Calculated properties

crystal & case & method & remark & result \\
\hline
adsorbate-free InAs(110) & reaction Si2H6(g) → SiH3* + SiH3* (dissociative adsorption; SiH3 goes to the In atom and SiH3 to the As atom) at two bonded surface atoms (bare In and bare As), 1.57 nm² cell & r2SCAN+rVV10 & not checked against measurements & adsorption energy before reaction (negative if bound) -0.58 eV; energy change on going from the separated reactants to the product -0.92 eV \\
(110) surface of silicon with every outermost atom terminated by a single hydrogen atom & etch step (*Si)(*SiH)SiI2 + HI(g) → (*Si)SiI3 + *SiH2 (HI breaking the Si-Si chain bond; once the site has reacted with 1 HI), 1.25 nm² cell & r2SCAN+rVV10 & not checked against measurements & reactant adsorption energy (negative if bound) -0.26 eV \\
otherwise H-covered Ge(001) with a (2×1) reconstruction & reaction Si2H6(g) → SiH3* + SiH3* (dissociative adsorption; SiH3 goes to the Ge atom and SiH3 to the Ga atom) at the two atoms of one dimer (bare Ge and bare Ga), 2.56 nm² cell & r2SCAN+rVV10 & not checked against measurements & adsorption energy before reaction (negative if bound) -0.44 eV; energy change on going from the separated reactants to the product -1.14 eV \\
α-cristobalite SiO2(101) with 4.9 single silanols per nm² & reaction O-VCl3* + H2O → O-VCl2(OH)* + HCl (co-reactant's ligand exchange; following O-H* + VCl4 → O-VCl3* + HCl; the grafted V is bonded to one O and one OH of the surface), 1.63 nm² cell & r2SCAN+rVV10 & not checked against measurements & adsorption energy before reaction (negative if bound) -1.06 eV; reaction energy with both reactants and products at infinite separation 0.12 eV; best-site reaction energy including product desorption, from separated reactants to separated products (best of the sites found) 0.01 eV; reaction energy from separated reactants to adsorbed products, before desorption -0.37 eV; energy needed to release the adsorbed product into the gas phase 0.48 eV \\
glassy AlOF & ligand transfer F* + Al(C2H5)3 → C2H5* + AlF(C2H5)2, which hands C2H5 to a top Al atom (originally bonded to 4 F and 2 O), 1.39 nm² cell & r2SCAN+rVV10 & not checked against measurements; one site of one small amorphous model; the starting site has a lower form & adsorption energy before reaction (negative if bound) -1.46 eV; energy of the separated products relative to the separated reactants 0.19 eV; reaction energy from the separated reactants to the adsorbed products, before desorption -1.44 eV; energy of the desorbed gaseous product relative to its adsorbed state 1.63 eV \\
Ge(111), with one H on each top Ge atom & reaction Ge-H* + WF6 → Ge-WF5* + HF (ligand exchange on a hydrogen-ended surface), 1.25 nm² cell & HSE06-D3(BJ)//r2SCAN+rVV10 with a ωB97M-V cluster correction & not checked against measurements; its electronic state is in doubt & adsorption energy before reaction (negative if bound) -0.27 eV \\
otherwise H-covered 2×1 surface of diamond(001) & reaction H(g) + SiH3* → SiH2* + H2(g) (abstraction by a radical) at a surface C atom, a neighbouring C bears H, 1.01 nm² cell & HSE06-D3(BJ)//r2SCAN+rVV10 & not checked against measurements & adsorption energy before reaction (negative if bound) 0.00 eV; reaction energy with both reactants and products at infinite separation -0.60 eV; reaction energy from separated reactants to adsorbed products, before desorption -0.67 eV; energy needed to release the adsorbed product into the gas phase 0.07 eV \\
clean 4H-SiC(11$\bar{2}$0) & etch step SF6(g) → 4 F (each on 1 Si) + SF2 (on 1 C) (SF6 breaking its S-F bond), 1.07 nm² cell & rev-vdW-DF2//r2SCAN+rVV10 & not checked against measurements & adsorption energy before reaction (negative if bound) -0.23 eV \\
glassy HfOF$_{2}$ & ligand transfer F* + BCl3 → Cl* + BFCl2, which hands Cl to a top Hf atom (originally bonded to 6 F), 1.39 nm² cell & RPBE//r2SCAN+rVV10 & not checked against measurements; one site of one small amorphous model & adsorption energy before reaction (negative if bound) 0.64 eV; energy of the separated products relative to the separated reactants -0.24 eV; reaction energy from the separated reactants to the adsorbed products, before desorption -0.01 eV; energy of the desorbed gaseous product relative to its adsorbed state -0.23 eV \\
fluorinated β-Ga$_{2}$O$_{3}$(010) with 11.6 F/nm² & ligand transfer F* + SiH4 → H* + SiH3F, which hands H to a top Ga atom (originally bonded to 3 F and 2 O), 1.37 nm² cell & RPBE//r2SCAN+rVV10 & not checked against measurements; the surface is metastable, as it has a lower form & adsorption energy before reaction (negative if bound) -0.02 eV; energy of the separated products relative to the separated reactants -0.44 eV; reaction energy from the separated reactants to the adsorbed products, before desorption -0.49 eV; energy of the desorbed gaseous product relative to its adsorbed state 0.04 eV \\
GaF$_{3}$(01$\bar{1}$2) surface at its five-coordinated site & ligand transfer F* + BCl3 → Cl* + BFCl2, which hands Cl to a top Ga atom (originally bonded to 5 F; already with 2 Cl in place of as many F), 2.01 nm² cell & RPBE//r2SCAN+rVV10 & not checked against measurements & adsorption energy before reaction (negative if bound) 0.08 eV \\
otherwise clean GaAs(111)A (2×2) & reaction AsH2C(CH3)3(g) + Cl* → AsHC(CH3)3* + HCl(g) (exchange with a surface group; the molecule's H atom bonds to the surface group's Cl atom, and the rest of the molecule stays on the surface) at a surface Ga atom, a neighbouring As bears H, 1.66 nm² cell & RPBE//r2SCAN+rVV10 & not checked against measurements & adsorption energy before reaction (negative if bound) -0.07 eV; reaction energy with both reactants and products at infinite separation 1.17 eV; reaction energy from separated reactants to adsorbed products, before desorption 1.31 eV; energy needed to release the adsorbed product into the gas phase -0.14 eV \\
Si0.5Ge0.5(100)-(2×1), with one H on each dimer atom & reaction Si-H* + SiCl4 → Si-SiCl3* + HCl (ligand exchange on a hydrogen-ended surface), 1.22 nm² cell & ωB97M-V//r2SCAN+rVV10 & not checked against measurements; one random arrangement of the alloy & adsorption energy before reaction (negative if bound) -0.39 eV; reaction energy with both reactants and products at infinite separation 0.40 eV; reaction energy from separated reactants to adsorbed products, before desorption 0.23 eV; energy needed to release the adsorbed product into the gas phase 0.18 eV \\
clean (111) surface of Pt & reaction BCl3 → BCl2* + Cl* (dissociative adsorption), 1.07 nm² cell & r2SCAN+rVV10 & not checked against measurements; its electronic state is in doubt & adsorption energy before reaction (negative if bound) -1.21 eV; energy change on going from the separated reactants to the product -1.21 eV; reaction energy relative to the separated reactants, product at the best site found -1.80 eV \\
hydroxylated α-Al$_{2}$O$_{3}$(0001) (15.3 bridging OH nm⁻²) & reaction O-H* + BEt3 → O-BEt2* + C2H6 (first ligand exchange), 1.37 nm² cell & RPBE//r2SCAN+rVV10 & not checked against measurements & reactant adsorption energy (negative if bound) 0.42 eV; final-state energy with the by-product desorbed, referenced to the isolated reactants (best site found) -0.52 eV \\
β-ZrF$_{4}$ ($\bar{1}$11) facet & ligand transfer F* + AlCl2(CH3) → Cl* + AlFCl(CH3), which hands Cl to a top Zr atom (originally bonded to 6 F), 1.80 nm² cell & rev-vdW-DF2//r2SCAN+rVV10 & not checked against measurements & adsorption energy before reaction (negative if bound) -1.31 eV; energy of the separated products relative to the separated reactants 0.03 eV; reaction energy from the separated reactants to the adsorbed products, before desorption -1.08 eV; energy of the desorbed gaseous product relative to its adsorbed state 1.11 eV \\
NH$_{2}$/NH-terminated β-Si$_{3}$N$_{4}$(0001) (6.0 and 6.0 nm⁻², respectively) & reaction N-H* + Ge(NMe2)4 → N-Ge(NMe2)3* + HNMe2 (first ligand exchange), 1.50 nm² cell & RPBE//r2SCAN+rVV10 & not checked against measurements & reactant adsorption energy (negative if bound) 0.40 eV; E$_{rxn}$ (non-interacting reactants to non-interacting products) 0.91 eV; final-state energy with the by-product desorbed, referenced to the isolated reactants (best site found) 0.63 eV; reaction energy from isolated reactants to adsorbed products (before desorption) 1.07 eV; energy change on desorption of the product molecule (adsorbed → gas) -0.16 eV \\
glassy HfF$_{4}$ & ligand transfer F* + Ga(CH3)3 → CH3* + GaF(CH3)2, which hands CH3 to a top Hf atom (originally bonded to 6 F), 1.39 nm² cell & r2SCAN+rVV10 & not checked against measurements; one site of one small amorphous model & adsorption energy before reaction (negative if bound) -0.97 eV; energy of the separated products relative to the separated reactants 0.98 eV; reaction energy from the separated reactants to the adsorbed products, before desorption -0.96 eV; energy of the desorbed gaseous product relative to its adsorbed state 1.94 eV \\
LiF(100) facet & ligand transfer F* + B(NMe2)3 → NMe2* + BF(NMe2)2, which hands NMe2 to a top Li atom (originally bonded to 5 F), 1.18 nm² cell & RPBE//r2SCAN+rVV10 & not checked against measurements & adsorption energy before reaction (negative if bound) 0.40 eV; energy of the separated products relative to the separated reactants, in the most stable surface configuration found 2.27 eV \\
otherwise clean (11$\bar{2}$0)-oriented GaN surface & reaction N2H4(g) + C2H5* → N2H3* + C2H6(g) (exchange with a surface group; the molecule's H atom bonds to the surface group's C atom, and the rest of the molecule stays on the surface) at a surface Ga atom, a neighbouring N bears H, 1.14 nm² cell & rev-vdW-DF2//r2SCAN+rVV10 & not checked against measurements & adsorption energy before reaction (negative if bound) -1.93 eV; reaction energy with both reactants and products at infinite separation -0.56 eV; best-site reaction energy including product desorption, from separated reactants to separated products (best of the sites found) -1.23 eV; reaction energy from separated reactants to adsorbed products, before desorption -0.84 eV; energy needed to release the adsorbed product into the gas phase 0.28 eV \\
hydroxylated wurtzite ZnO(10-10), with 3.0 terminal OH, 3.0 bridging OH and 3.0 H2O per nm² & reaction O-H* + ZnEt2 → O-ZnEt* + C2H6 (first ligand exchange), 1.34 nm² cell & ωB97M-V//r2SCAN+rVV10 & not checked against measurements & adsorption energy before reaction (negative if bound) -0.79 eV; reaction energy with both reactants and products at infinite separation -1.57 eV; best-site reaction energy including product desorption, from separated reactants to separated products (best of the sites found) -1.77 eV; reaction energy from separated reactants to adsorbed products, before desorption -1.87 eV; energy needed to release the adsorbed product into the gas phase 0.30 eV \\
adsorbate-free AlSb(110) & reaction PH2C(CH3)3(g) → PHC(CH3)3* + H* (dissociative adsorption; PHC(CH3)3 goes to the Al atom and H to the Sb atom) at two bonded surface atoms (bare Al and bare Sb), 1.61 nm² cell & HSE06-D3(BJ)//r2SCAN+rVV10 & not checked against measurements & adsorption energy before reaction (negative if bound) -1.61 eV; energy change on going from the separated reactants to the product -0.63 eV \\
adsorbate-free InN(10$\bar{1}$0) & reaction Ga(C2H5)3(g) → Ga(C2H5)2* + C2H5* (dissociative adsorption; Ga(C2H5)2 goes to the N atom and C2H5 to the In atom) at two bonded surface atoms (bare In and bare N), 1.61 nm² cell & rev-vdW-DF2//r2SCAN+rVV10 & not checked against measurements & adsorption energy before reaction (negative if bound) -1.78 eV; energy change on going from the separated reactants to the product -2.51 eV \\
F-covered bixbyite In$_{2}$O$_{3}$(111) with 3.4 F atoms per nm² & ligand transfer F* + Si(CH3)4 → CH3* + SiF(CH3)3, which hands CH3 to a top In atom (originally bonded to 3 O and 3 F), 1.78 nm² cell & HSE06-D3(BJ)//r2SCAN+rVV10 & not checked against measurements; the reagent may bind far more strongly at the surface's O & adsorption energy before reaction (negative if bound) -0.46 eV \\